{"compound": "CoPd2", "space_group": "C2/m", "system": "(001) surface, 17.8 Å film", "method": "HSE03", "computed energy gap [eV]": 0.00}
{"compound": "AgCr4AlS8", "space_group": "F-43m", "system": "neutral Cr monovacancy (VCr), 28-atom cell, μ_i = μ_i(pure element)", "method": "HSE06", "remark": "not the ground state; doubtful: it includes the strain energy of another functional's geometry", "energy of formation [eV]": 5.70}
{"compound": "Sn3PtS4Se4", "space_group": "Pm", "system": "substitutional Al impurity at the Sn site (AlSn) (next to 3 S and 3 Se), 1 out of 6", "method": "HSE06+D3(BJ)", "computed widest band gap in the vicinity of the Fermi level [eV]": 0.990, "computed HOMO-LUMO energy gap ΔE_HL [eV]": 0.000}
{"compound": "Ca6SeTe5", "space_group": "C2/m", "method": "HSE06", "minimum distance between any two atoms [angstrom]": 3.055}